First-principles data

With transition-state theory on r²SCAN+rVV10, we obtain for the reaction O-[C3H9Si]* + Y(MeCp)3 → O-Y(MeCp)2* + [C3H9Si]MeCp (Y(MeCp)3 = tris(methylcyclopentadienyl)yttrium) at a full inhibitor layer of (dimethylamino)trimethylsilane (bound by SiMe3(NMe2) + H* → SiC3H9* + C2H7N; 2.8 per nm²) on amorphous SiO2 with 4.1 OH per 100 Å² of surface (at a gas pressure of 10 Pa, in a 1.45 nm² simulation cell) (remark: not checked against measurements; a higher saddle may lie on the way; a spectator ligand has slipped on or left its metal; one patch of a glass that a learned potential made; the slab has a lower form; with estimated vibrations) a log10 of the net rate per site in s⁻¹ at 150 °C, ignoring competing reactions of -37.3, a log10 of the net rate per site in s⁻¹ at 250 °C, ignoring competing reactions of -30.7 and a log10 of the net rate per site in s⁻¹ at 350 °C, ignoring competing reactions of -26.2. Calculations on the reaction C4H10O3P* + H2O → BuPO3H2 + OH* at a full inhibitor layer of butylphosphonic acid (bound by BuPO3H2 → PC4H10O3* + ½ H2; 5.6 per nm²) on pristine (100) surface of TiN (surface cell area 1.78 nm²) with RPBE//r²SCAN+rVV10 (remark: r2SCAN+rVV10 missed its lab check on layers' densities and losses; a higher saddle may lie on the way) yield a transition-state level, with the zero of energy at the separated reactants of 2.35 eV. Calculations on the reaction O-H* + Ru(tmm)(CO)3 → O-Ru(CO)3(tmm·H)* (Ru(tmm)(CO)3 = tricarbonyl(trimethylenemethane)ruthenium) at a full inhibitor layer of butanethiol (bound by BuSH + OH* → C4H9S* + H2O; 5.7 per nm²), less one molecule per cell, on wurtzite-type CoO(0001) surface with a bridging OH coverage of 5.7 nm⁻² (model of the native oxide of Co) (at a gas pressure of 10 Pa, in a 1.40 nm² simulation cell) with transition-state theory on rev-vdW-DF2//r²SCAN+rVV10 (remark: not checked against measurements; a higher saddle may lie on the way; from a constrained structure, not a true saddle; other bonds change too; this method nearly closes the oxide's gap; with estimated vibrations) yield a log10 of the net rate per site in s⁻¹ at 150 °C, ignoring competing reactions of -36.0, a log10 of the net rate per site in s⁻¹ at 250 °C, ignoring competing reactions of -29.3 and a log10 of the net rate per site in s⁻¹ at 350 °C, ignoring competing reactions of -25.1. Calculations on the reaction Ru(EtCp)(dmpd) → C14H19Ru* + H* (by C-H scission; Ru(EtCp)(dmpd) = (2,4-dimethylpentadienyl)(ethylcyclopentadienyl)ruthenium) on amorphous WO3 with 4.1 OH per nm² (a model of tungsten's native oxide) (1.46 nm² cell) with HSE06-D3(BJ)//r²SCAN+rVV10 (remark: r2SCAN+rVV10 missed its lab check on barriers; from a constrained structure, not a true saddle; one patch of a glass that a learned potential made) yield an activation energy from the adsorbed state of 2.53 eV. Calculations on the reaction C4H9S* → C4H9* + S* at a full inhibitor layer of butanethiol (bound by BuSH → C4H9S* + H*; 4.4 per nm²) on bare (010) surface plane of NiSi (Pnma indexing, shortest cell edge along b) (surface cell area 1.13 nm²) with optB88-vdW//r²SCAN+rVV10 (remark: r2SCAN+rVV10 missed its lab check on layers' densities and losses; the products may lie far above their lowest places; the slab has a lower form) yield a reaction energy ΔE, products in the adsorbed state of 0.03 eV. Calculations on the reaction [C6H5O3P]H* + HfCl4 → [C6H5O3P]HfCl3* + HCl at a full inhibitor layer of phenylphosphonic acid (bound by PhPO3H2 + OH* → PC6H5O3* + H* + H2O; 3.3 per nm²), less one molecule per cell, on amorphous HfO2 with 6.7 OH per 100 Å² of surface (surface cell area 1.19 nm²) with rev-vdW-DF2//r²SCAN+rVV10 (remark: not checked against measurements; one patch of a glass that a learned potential made) yield a transition-state level, with the zero of energy at the separated reactants of -0.60 eV, an activation energy from the adsorbed state of 0.70 eV, a reaction energy from the separated reactants to the adsorbed products of -0.83 eV and an overall reaction energy, separated reactants to separated products of -0.56 eV. With transition-state theory on optB88-vdW//r²SCAN+rVV10, we obtain for the reaction O-H* + MoO2(acac)2 → O-MoO2(acac)* + Hacac (MoO2(acac)2 = bis(acetylacetonato)dioxomolybdenum) at a full inhibitor layer of aniline (bound by aniline + OH* → C6H6N* + H2O; 4.5 per nm²) on amorphous Al2O3 with 7.2 OH per nm² (1.11 nm² cell, gas at 10 Pa) (remark: not checked against measurements; a surface atom is drawn up, over an unknown barrier; crowded by its periodic images; from a constrained structure, not a true saddle; one patch of a glass that a learned potential made; the final products' energy is unknown; the slab has a lower form; with estimated vibrations) a log10 of the net rate per site in s⁻¹ at 150 °C, ignoring competing reactions of -56.2, a log10 of the net rate per site in s⁻¹ at 250 °C, ignoring competing reactions of -46.4 and a log10 of the net rate per site in s⁻¹ at 350 °C, ignoring competing reactions of -39.6. With r²SCAN+rVV10, we obtain for tricarbonyl(trimethylenemethane)ruthenium adsorbed on a full inhibitor layer of (3-aminopropyl)triethoxysilane (bound by APTES → SiC9H22NO3* + ½ H2; 1.3 per nm²) on bare (0001) face of ruthenium (surface cell area 1.57 nm²) (remark: not checked against measurements; it binds more strongly between the inhibitors) a molecular adsorption energy (negative if bound) of -0.61 eV. With transition-state theory on r²SCAN+rVV10, we obtain for the reaction Y(MeCp)3 → C18H20Y* + H* (by C-H scission; Y(MeCp)3 = tris(methylcyclopentadienyl)yttrium) at a full inhibitor layer of aniline (bound by aniline → C6H6N* + ½ H2; 2.7 per nm²), less one molecule per cell, on bare (110) face of tungsten (at a gas pressure of 10 Pa, in a 1.48 nm² simulation cell) (remark: not checked against measurements; an unconfirmed saddle; with estimated vibrations) an Arrhenius parameter Ea for the rate constant from the adsorbed state at 250 °C of 0.61 eV, a log10 of the first-order pre-exponential factor for reaction of the adsorbed species in s⁻¹ at 250 °C of 13.1, a log10 of the first-order rate constant for reaction of the adsorbed species, in s⁻¹, at 250 °C of 7.2, a common logarithm of the rate coefficient for the reverse process (per second) at 250 °C of 4.8 and a base-10 logarithm of the reactive sticking coefficient, 250 °C of 0.0. With rev-vdW-DF2//r²SCAN+rVV10, we obtain for tricarbonyl(trimethylenemethane)ruthenium adsorbed on a full inhibitor layer of isopropanol (bound by iPrOH → C3H7O* + ½ H2; 3.4 per nm²) on bare (111) face of copper (surface cell area 1.48 nm²) (remark: not checked against measurements) a molecular adsorption energy (negative if bound) of -0.42 eV. With optB88-vdW//r²SCAN+rVV10, we obtain for the reaction [C6H5N]H* + Hf(NMe2)4 → [C6H5N]Hf(NMe2)3* + HNMe2 (Hf(NMe2)4 = tetrakis(dimethylamido)hafnium) at a full inhibitor layer of aniline (bound by aniline → C6H6N* + ½ H2; 3.9 per nm²), less one molecule per cell, on Mo(110) with a (2×1) overlayer of 0.5 ML O in threefold hollow sites (surface cell area 1.82 nm²) (remark: not checked against measurements; from a constrained structure, not a true saddle) a transition-state level, with the zero of energy at the separated reactants of 0.63 eV and an activation energy from the adsorbed state of 1.75 eV. With transition-state theory on r²SCAN+rVV10, we obtain for the reaction O-H* + Mo(PhEt)2 → O-Mo(PhEt)(PhEt·H)* (Mo(PhEt)2 = bis(ethylbenzene)molybdenum) on native oxide of molybdenum, modeled as amorphous MoO3 with 4.1 OH per nm² (at a gas pressure of 10 Pa, in a 1.46 nm² simulation cell) (remark: this method missed its lab check on sticking probabilities; a higher saddle may lie on the way; a lower path may exist; one patch of a glass that a learned potential made; other bonds change too; the product can fall back, so it assumes a further step that takes 1 s; with estimated vibrations) a log10 of the net rate per site in s⁻¹ at 150 °C, ignoring competing reactions of -13.1, a log10 of the net rate per site in s⁻¹ at 250 °C, ignoring competing reactions of -10.7, a log10 of the net rate per site in s⁻¹ at 350 °C, ignoring competing reactions of -9.1 and a log10 of the net rate per site in s⁻¹ at 450 °C, ignoring competing reactions of -7.9. With transition-state theory on optB88-vdW//r²SCAN+rVV10, we obtain for the reaction MoO2Cl2 → MoO2Cl* + Cl* at a full inhibitor layer of pyridine (bound by pyridine → C5H4N* + ½ H2; 4.2 per nm²) on bare Pt(111) (1.67 nm² cell, gas at 10 Pa) (remark: not checked against measurements; from a constrained structure, not a true saddle; the inhibitors move aside, over an unknown barrier; the top may be a constrained point on the way into the layer; with estimated vibrations) a common logarithm of the rate coefficient for the reverse process (per second) at 400 °C of 9.7. With transition-state theory on r²SCAN+rVV10, we obtain for the reaction Si-H* + Hf(MeCp)2Me(OMe) → Si-OMe* + HfH(MeCp)2Me (Hf(MeCp)2Me(OMe) = methoxo(methyl)bis(methylcyclopentadienyl)hafnium) on Si(100) (2×1) reconstructed surface with every dimer atom capped by one H (at a gas pressure of 10 Pa, in a 1.18 nm² simulation cell) (remark: this method missed its lab check on sticking probabilities; a higher saddle may lie on the way; an unconfirmed saddle; from a constrained structure, not a true saddle) a log10 of the first-order pre-exponential factor for reaction of the adsorbed species in s⁻¹ at 250 °C of 11.3 and a log10 of the first-order rate constant for reaction of the adsorbed species, in s⁻¹, at 250 °C of -3.4. With transition-state theory on r²SCAN+rVV10, we obtain for bis(acetylacetonato)dioxomolybdenum adsorbed on bare TaN(100) (cubic, distorted) (surface cell area 1.54 nm²) (remark: not checked against measurements; a structure isn't fully relaxed; crowded by its periodic images; the adsorbed molecule has a nearly broken bond; the ideal slab's distortion is peculiar to this cell) an activation energy of non-dissociative desorption at 250 °C (Arrhenius) of 8.19 eV, a log10(A_des / s⁻¹) for molecular desorption at 250 °C of 23.7, a base-10 logarithm of the rate constant for desorption of the intact molecule in s⁻¹ at 150 °C of -73.9, a base-10 logarithm of the rate constant for desorption of the intact molecule in s⁻¹ at 250 °C of -55.2, a base-10 logarithm of the rate constant for desorption of the intact molecule in s⁻¹ at 350 °C of -42.6 and a base-10 logarithm of the rate constant for desorption of the intact molecule in s⁻¹ at 450 °C of -33.4. With transition-state theory on r²SCAN+rVV10, we obtain for the reaction Mo(NMe2)2(NMe2·H)* + H2 → MoH(NMe2)(NMe2·H)* + HNMe2 on amorphous Ta2O5 with 4.7 OH per nm², carrying the product of O-H* + Mo(NMe2)4 → O-Mo(NMe2)3* + HNMe2 (with further changes of bonds) (at a gas pressure of 10 Pa, in a 1.27 nm² simulation cell) (remark: not checked against measurements; one patch of a glass that a learned potential made; the precursor's own reaction is doubtful; the slab has a lower form) a log10 of the net rate per site in s⁻¹ at 150 °C, ignoring competing reactions of -8.1, a log10 of the net rate per site in s⁻¹ at 250 °C, ignoring competing reactions of -6.0, a log10 of the net rate per site in s⁻¹ at 350 °C, ignoring competing reactions of -4.6 and a log10 of the net rate per site in s⁻¹ at 450 °C, ignoring competing reactions of -3.6. With transition-state theory on optB88-vdW//r²SCAN+rVV10, we obtain for MoO2Cl2 adsorbed on a full inhibitor layer of aniline (bound by aniline + OH* → C6H6N* + H2O; 3.3 per nm²), less one molecule per cell, on hydroxylated hexagonal La2O3(0001), with 10.0 OH per nm² (1.20 nm² cell, gas at 10 Pa) (remark: not checked against measurements; the slab has a lower form; the surface has many forms, and lower ones may exist; with estimated vibrations) a log10 of the equilibrium fractional coverage of the molecular (non-dissociated) precursor state at 400 °C, ignoring its reactions of -2.9. With transition-state theory on optB88-vdW//r²SCAN+rVV10, we obtain for the reaction Hf(MeCp)2Me2 → Hf(MeCp)2Me* + Me* (Hf(MeCp)2Me2 = dimethylbis(methylcyclopentadienyl)hafnium) on bare C54-TiSi2(001) (1.57 nm² cell, gas at 10 Pa) (remark: r2SCAN+rVV10 missed its lab check on sticking probabilities; its electronic state is in doubt; other bonds change too; the saddle may be that of another motion; the slab has a lower form) a common logarithm of the rate coefficient for the reverse process (per second) at 250 °C of 4.6.